Computed values

NiFeSi2 (space group P2_1, monoclinic); LDA; volume per atom: 11 Å³ per atom
GeSi2O6 (space group C2, monoclinic), (001) in-plane biaxial strain of -0.5%; mBJ (remark: doubtful); harmonic mean of the directional hole effective masses: 4.118 m_0
Ge4SSe3 (space group Pm), -1% biaxial strain in the (001) plane; LDA; strain energy: 1.617 meV atom⁻¹; mean biaxial stress (tension positive): -1.239 GPa
V2LiO4 (space group Fd-3m, cubic), (001) in-plane biaxial strain of -1.5%; CHGNet 0.3.0 (machine-learned potential); strain energy: 0.347 meV atom⁻¹; mean biaxial stress (tension positive): -0.526 GPa
Ba2SrF6 (space group P-3m1, trigonal); SevenNet-l3i5 (machine-learned potential); C44: 27.73 GPa; VRH Poisson's ratio: 0.311; polycrystalline longitudinal sound velocity: 4.567 km s⁻¹; vt (polycrystal): 2.392 km s⁻¹; ΘD (elastic): 296.8 K
CdS (space group P6_3mc, hexagonal); GLLB-SC; computed bandgap: 2.2 eV; vs measured: CdS (hexagonal (greenockite)): band gap 2.42 eV (direct)
AlGaCu2O4 (space group P-3m1, trigonal); PBE; volume per atom: 11 Å³ per atom
MoBiCrSb3 (space group Pm, monoclinic), +2.4% axial strain in the [100] direction; LDA; DOS within ~0.2 eV of EF: 0.964 states/eV per atom; spin polarization near the Fermi level: -19.80 %; largest on-site spin moment: 2.486 μB
GaInN2 (space group P3m1, trigonal); PBE; volume per atom: 14 Å³ per atom
GeSb2SeTe3, 2D sheet, εyy = +3.6%, other strain components zero, y in-plane and ⊥ shortest lattice vector; PBE (remark: doubtful); electron affinity (EA): 5.5 eV
TiPtSe4, sheet, on the lattice of SnPtSe4; PBE; computed bandgap: 0.3 eV
Mg4S2SeTe (space group Imma), Imma order with 62% unlike pairs; PBE (remark: doubtful: it includes the strain energy of another functional's geometry); energy relative to the ordered Cmmm structure: -18.93 meV atom⁻¹